cyclo[C(O)CCH2CHCHCHCHCH]* + O* → cyclo[C(O)CCH2CHCHCCHCH]* + OH* on Rh(100)
functional: harmonic transition-state theory on rev-vdW-DF2
remark: this method missed its lab check on barriers; a lower path, on which other bonds change too, may exist
log10 of the forward rate constant in s⁻¹ (200 °C, per site at unit coverages): -0.2
log10 of the forward rate constant in s⁻¹ (300 °C, per site at unit coverages): 2.1
log10 of the forward rate constant in s⁻¹ (400 °C, per site at unit coverages): 3.7
log10 of the backward rate constant in s⁻¹ (300 °C, per site at unit coverages): 0.6

Ir(acac)(CO)2(ads) → Ir(CH3C(O)CC(CH3)O)(CO)2(ads) + H(ads) on Ir(211) at a preadsorbed Al coverage of 4.4 nm⁻², 1.82 nm² cell, acac: acetylacetonate
functional: harmonic transition-state theory on rev-vdW-DF2
remark: this method missed its lab check on clean surfaces' barriers; an adsorbed state may be short-lived; only an estimate, as no saddle converged; may be too fast, as any rise to the separated fragments isn't counted
log10 of the forward rate constant in s⁻¹ (200 °C): 10.6
log10 of the forward rate constant in s⁻¹ (300 °C): 10.5
log10 of the forward rate constant in s⁻¹ (400 °C): 10.4

HCOOH(ads) → HCOO(ads) + H(ads) on Mo(321) at a N(CH3)2 precoverage of 3.6 nm⁻², supercell area of 1.11 nm²
functional: harmonic transition-state theory on RPBE//rev-vdW-DF2
log10 of the forward rate constant in s⁻¹ (200 °C): 9.2
log10 of the forward rate constant in s⁻¹ (300 °C): 9.9
log10 of the forward rate constant in s⁻¹ (400 °C): 10.4
log10 of the backward rate constant in s⁻¹ (300 °C, per site at unit coverages): -2.9

the reaction HCOOH* → CHOH* + O* on Ru(0001) precovered with 5.9 CH3 per nm², 1.02 nm² cell
functional: harmonic transition-state theory on optB88-vdW//rev-vdW-DF2
remark: the same calculation in rev-vdW-DF2 missed its lab check on clean surfaces' barriers
log10 of the forward rate constant in s⁻¹ (200 °C): 2.0
log10 of the forward rate constant in s⁻¹ (300 °C): 3.7
log10 of the forward rate constant in s⁻¹ (400 °C): 5.0